crystal & space group & system & functional & remark & result \\
\hline
O vacancy with 2 La in place of 2 Hf beside it near the interface of orthorhombic HfO2(100) on amorphous SiO2 & - & 0.3 Å into the orthorhombic HfO2 from interface 1 & DFT-r2SCAN & one site in one model; shallow levels aren't counted & lowest-energy charge state with the Fermi level at the valence-band maximum of orthorhombic HfO$_2$ 1 e; q$_{stable}$ at E$_F$ = E$_{CBM}$ of orthorhombic HfO$_2$ -2 e \\
the product complex of the gas-phase ligand exchange AlHF2 + AlH3 → AlH2F + AlH2F & - & singlet & r2SCAN-D4//ωB97X-D3(BJ) & not checked against measurements & enthalpy at 298 K with respect to the infinitely separated reactants -190.0 kJ/mol \\
first intermediate in the aqueous cleavage of the Si-O bond of Si(OH)3-OH by H3PO4 & - & 4 further explicit waters, etchant at 1 mol/L, associative path; at this point: adduct & B3LYP-D4/C-PCM & - & distance between the central Si and the leaving O 1.660 angstrom \\
amorphous InGaZnO_x (In/Ga/Zn molar ratio 2/3/1) & - & Ga atom (bonded to 4 O; 3.51 Å from the defect) at an O vacancy holding one H (charge -1; as H on metal; the missing O was bonded to 2 In and 2 Ga; nearest metals Ga at 1.8 Å, In at 2.4 Å, Ga at 2.5 Å, In at 3.1 Å and In at 3.3 Å) & LAK on r2SCAN geometries & such values missed their lab check; a learned potential made the glass; it may ionize in a larger cell; metals trap two of the electrons, and in HSE06 such forms are almost never as stable as charge +1 & quadrupole interaction constant C_Q of the ⁷¹Ga nucleus -22.3 MHz \\
a Si dangling bond (backed by two O and one Si) near the interface of SiO2 on Si(001) (model 2) & - & 0.9 Å into the amorphous SiO2 from interface 1, total charge 0, reaction: Si-F + H2O → Si-OH + HF & RPBE & one path at one site in one model; not checked against measurements & energy barrier from the initial state to the transition state 1.53 eV \\
Hf$_{0.5}$Zr$_{0.5}$O$_2$ (orthorhombic, (100) orientation) on Al$_2$O$_3$ (amorphous) & - & O atom (bonded to 2 Al at 1.85 to 1.94 Å, 1 Hf at 2.32 Å and 1 Zr at 2.34 Å; 2.4 Å from the defect's centre; 0.3 Å into the amorphous Al2O3 from the interface) at an O vacancy (charge -1; spin moment 1 μB; at the interface) in a stack & PBEsol ΔSCF on HSE06 geometries & atoms' shifts narrowly missed their lab check; one small model of the interface; the alloy is an ordered stand-in; includes this model's interface dipole & initial-state part of the O 1s shift relative to the mean line inside the orthorhombic Hf$_{0.5}$Zr$_{0.5}$O$_2$ without the defect -0.16 eV; final-state relaxation contribution to the O 1s binding energy shift relative to the average for atoms inside pristine orthorhombic Hf$_{0.5}$Zr$_{0.5}$O$_2$ 0.24 eV \\
CH$_3$CH$_2$I on Ru(0001) with 3.1 Me-amd nm⁻² preadsorbed & - & 1.59 nm² cell, Me-amd: N,N'-dimethylacetamidinate & rev-vdW-DF2 & - & total net Bader charge summed over the adsorbate atoms -0.17 e; ΔWF on adsorption 0.04 eV; ω$_{max}$ of the adsorbate (harmonic) 3054 cm⁻¹ \\
baddeleyite-type hafnium dioxide & - & iridium interstitial, charge +2, spin 1/2, about Ci symmetry, nucleus: O with 3 Hf at 2.04 to 2.12 Å, 4.99 Å from the atom with the most spin, mean of 2 alike & DD-PBE0 on HSE06 geometries & - & ¹⁷O isotropic hyperfine coupling constant -1.23 MHz; ¹⁷O dipolar hyperfine coupling T (A∥ = a$_{iso}$ + 2T) -0.71 MHz; electric quadrupole interaction constant eQV_zz/h of O-17 -0.77 MHz; spin density integrated over the atom's Voronoi cell 0.004 electrons \\
the reaction NH3* → NH2* + H* on Al/Co-terminated CoAl(110) precovered with 6.6 AlCl per nm² & - & 0.91 nm² cell & rev-vdW-DF2 & this method missed its lab check on clean surfaces' barriers; any barrier to entering the layer is left out & transition-state energy relative to the gas-phase reactant 0.19 eV \\
reaction Rh(CH2CHCHCH2)(Cp)* → Rh(CH2CHCCH2)(Cp)* + H* on Rh(211) precovered with 1.7 (Cp) per nm² & - & 1.78 nm² cell & harmonic transition-state theory on RPBE//rev-vdW-DF2 & the layer rearranges into a higher form than its reference, and a lower one may exist; the search may have missed a lower arrangement of the layer; may be too fast, as any rise to the separated fragments isn't counted; the reactant is unbound in this method, so this means little & log10(k$_1$/s⁻¹), forward step, T = 200 °C 3.0; log10(k$_1$/s⁻¹), forward step, T = 300 °C 4.7; log10(k$_1$/s⁻¹), forward step, T = 400 °C 5.8 \\
polar orthorhombic (Pca21) HfO2 with La on 3.12% of the cation sites and V on 3.12% of the cation sites & - & stress-free, one quasi-random Hf30LaVO64 cell, uniform polarization reversal with oxygen crossing the cation planes, through Pbcm & r2SCAN+rVV10 & this method missed its lab check; real films switch at far lower fields & theoretical intrinsic coercivity from the steepest slope of the polarization-reversal path, forward 16.3 MV/cm; intrinsic switching field from the maximum slope of the energy path, backward 15.0 MV/cm \\
(0001)-oriented wurtzite-phase ZnO, surface-hydroxylated to 5.6 bridging OH groups/nm² & - & C atom (in C3H9Si; bonded to 3 H and Si; one of 3 alike) of reacted SiHMe3 (split into C3H9Si (on O) and H (on Zn)), coverage 0.92 per nm² & r2SCAN+rVV10 & the slab has an unscreened polarization field; other products may be lower & bond length d(C-H) 1.09 angstrom; bond length d(C-Si) 1.87 angstrom; height z (z = 0 at the top heavy atom of the adsorbate-free surface) 3.4 angstrom \\
the reaction Ti(CH2)(CH3)* → Ti(CH3)* + CH2* on Si/Ti-terminated Ti5Si3(0001) & - & - & RPBE//rev-vdW-DF2 & this method puts whole depositions too far uphill; the program warned about an electronic state & ΔE$_{rxn}$ (species adsorbed separately) -0.18 eV \\
iron & #229 & Ni_Fe at the 1/2⟨111⟩ screw dislocation, Burgers vector 1/2⟨111⟩, line along ⟨111⟩, one defect per 7.4 Å of line & RPBE & functionals differ widely in iron & Hirshfeld-projected atomic moment of nickel at a bulk site, away from the dislocation 0.93 Bohr magnetons \\
hydroxylated rutile SnO2(110), with 4.7 terminal OH and 4.7 bridging OH per nm² & - & reaction OH* + HCOOH → O2CH* + H2O (surface group's replacement), 1.29 nm² cell & r2SCAN+rVV10 & not checked against measurements; sensitive to the slab's thickness & ΔE‡ (from the adsorbed state) 1.03 eV; transition state energy with respect to the isolated reactants 0.26 eV; reverse barrier from the adsorbed products 1.01 eV \\
rearranged form of bare β-Ga2O3(010), then modified (O replaced by 2 F: 0.7 per nm²) & - & recoil ejection of GaF from the surface, kick along the outward normal to the group GaF as a whole with ligands that it shared with its neighbours, which has 3 Ga-O and 1 F-Ga bonds to the surface and whose Ga lies 0.53 Å below the highest atom, 1.37 nm² cell at 0 K & r2SCAN molecular dynamics & not checked against measurements; the threshold for a recoil of one of its atoms alone could be quite different & recoil energy threshold 15.8 eV; threshold recoil energy / frozen-atom removal energy 1.74 \\